*Ir(C2H5)(CO)3 → *Ir(C2H4)(CO)3 + *H over Ir(111) / optB88-vdW//rev-vdW-DF2 (remark: the same calculation in rev-vdW-DF2 missed its lab check; a ligand is bound by another atom than usual; only an estimate, as no saddle converged; further bonds break past the saddle) / activation energy from the adsorbed reactant 0.43 eV
amorphous Ta2O5 with 4.7 OH per nm², HfCl4 adsorbed on a full inhibitor layer of ethanol (bound by EtOH + OH* → C2H5O* + H2O; 4.7 per nm²), less one molecule per cell,, 1.27 nm² cell / HSE06-D3(BJ)//r²SCAN+rVV10 (remark: not checked against measurements; one patch of a glass that a learned potential made; the slab has a lower form) / E_ads of the molecule (negative = bound) -1.41 eV
one Bi atom on defect-free freestanding single-layer 1H-WSe2 / r²SCAN+rVV10 (remark: not checked against measurements; assumes that the spin changes freely) / through-plane migration barrier across the sheet from the landing site 6.73 eV
the reaction BO* → B* + O* on Si-terminated CoSi2(111) / r²SCAN+rVV10//rev-vdW-DF2 (remark: the same calculation in rev-vdW-DF2 missed its lab check; only an estimate, as no saddle converged) / activation energy from the adsorbed reactant 1.77 eV
dissociation of gaseous PO(OH) into PO and OH / r²SCAN-D4//ωB97X-D3(BJ) (remark: not checked against measurements) / ΔE_diss(0 K) 4.65 eV
amorphous Si3N4 with 4.3 NH2 and 4.3 NH per nm², reaction N-H* + SiMe2(nOct)(NMe2) → N-SiMe2(nOct)* + HNMe2 (SiMe2(nOct)(NMe2) = (dimethylamino)dimethyl(octyl)silane), 2.33 nm² cell, gas at 10 Pa / transition-state theory on ωB97M-V//r²SCAN+rVV10 (remark: not checked against measurements; its edge-sharing tetrahedra may be unusually reactive; one patch of a glass that a learned potential made; the slab has a lower form) / Arrhenius activation energy for desorption of the gaseous product at 250 °C 0.50 eV / log10 of the desorption rate constant of the gaseous product in s⁻¹ at 250 °C 12.2
rearranged bare β-Ga2O3(010) after HBr adsorption to a coverage of 5.1 nm⁻², cell area 1.37 nm² / r²SCAN+rVV10 (remark: a rebuilt layer, which a real surface needn't reach) / modification-induced vacuum level shift, measured against the potential deep inside the slab -0.46 eV
hydrogenated amorphous silicon carbonitride (SiCN:H) with 39% H (modelled as Si36N22C28H54), reaction Si-C + NH3 → Si-NH2 + H-C of one molecule with one Si-C bond, at one 1.85 Å bond picked as typical, with the attacked Si bonded to 1 H, 1 N and 2 C, and the leaving C to 1 H and 3 Si at angles of 106°, 110° and 116° to the bond / rev-vdW-DF2 on r²SCAN+rVV10 geometries (remark: not checked against measurements; the glass is a bond-switching model) / energy of the pre-reaction complex relative to the gas-phase molecule and the bare glass -0.31 eV
B-doped InGaZnO4 (R3m, 25% of Ga sites substituted, 3.1×10²¹ cm⁻³), crystal with Ga and Zn in separate layers, periodic array of neutral dopants, at the undoped r2SCAN lattice, site symmetry 3m, no spin-orbit coupling / TASK on r²SCAN geometries (remark: not checked against measurements) / free carriers per dopant in the host bands 0.00
unsupported 6-cation-layer Hf0.5Zr0.5O2 (100) slab cleaved from the monoclinic P21/c phase, Hf and Zr occupying alternate planes, O adatoms in a peroxide configuration, 1 per side per 27 Å² surface cell / r²SCAN+rVV10 (remark: not checked against measurements; the k-mesh can miss a band edge) / χ (from bulk CBM, face with higher E_vac) 4.61 eV / electron affinity χ of the lower-E_vac face, referenced to the bulk conduction band minimum 3.68 eV
gas-phase dissociation SiH3(nPr)⁺ → SiH3⁺ + nPr / ωB97M-V//ωB97X-D3(BJ) (remark: not checked against measurements) / fragmentation energy at 0 K 1.99 eV
a regular O atom near the interface of amorphous Al2O3 on amorphous In3GaZn2O8, 1.4 Å into the amorphous Al2O3 from interface 2, total charge +1, reaction: O-H → H on another O, sought towards the channel's middle / HSE06 + transition-state theory with a kT/h prefactor (remark: one path at one site in one model; not checked against measurements) / log10 of the ZPE-corrected forward rate constant in s⁻¹ at 125 °C 5.1 / log10 of the ZPE-corrected forward rate constant in s⁻¹ at 400 °C 8.5 / log10(k_reverse [s⁻¹]) at 125 °C, incl. ZPE -11.6 / log10(k_reverse [s⁻¹]) at 400 °C, incl. ZPE -1.4